BaMnAs2O8 [C2/m], (100) surface, 12.1 Å film; PBEsol (remark: not the ground state); ionisation energy: 6.34 eV
LiNi2Si (lithium nickel silicide) [Fm-3m], (110) surface plane, 3.9 Å film; HISS; workfunction: 3.90 eV
CdI2-type NiO2, scandium on the nickel site, 1 in 9; r²SCAN+D3(BJ); unit-cell parameter a: 2.815 Å; average distance from the dopant site to its 6 nearest neighbors: 2.049 Å; ΔV_atom/V_atom: 2.244 %
Li, (0001) slab, about 15 Å thick, with Mg for the outermost Li; HSE06; computed band gap: 0.00 eV